Simulation summary

[DFT-HSE06] KNiRhCl6 (P-31c) (remark: doubtful: it includes the strain energy of another functional's geometry): relative energy vs. P312 ordering = -0.159 meV/atom
[DFT-r2SCAN] RaN₂ (C2/c), biaxially strained by +0.75% in the (010) plane: volume = 20.3 Å³ per atom
[OFR2] ZrCo4Al5 (P4/mmm): D(E) averaged from about 0.2 eV below to about 0.2 eV above EF = 0.419 states/eV per atom
[PET-MAD-S 1.6 (machine-learned potential)] Cs₄Rb₂SbP (P6̄m2): compression modulus = 11 GPa
[TPSS] cubic ZrO2 (Fm-3m) (remark: doubtful: it includes the strain energy of another functional's geometry): E_f = -3.47 eV/atom [experiment: ZrO2 (monoclinic, P21/c): formation enthalpy -258.1 kcal/mol]
[r2SCAN+D4] CH8N4O4S (P-1): calculated VBM–CBM gap = 5.84 eV
[DFT-HSE06] HfGeO₄ (I4₁/a), +6.75% shear, axes [110] and [001]: calculated VBM–CBM gap = 6.20 eV
[B3PW91] Hg₂MgSTe₂ (I4̄m2), biaxially strained by +0.5% in the (110) plane: calculated VBM–CBM gap = 1.26 eV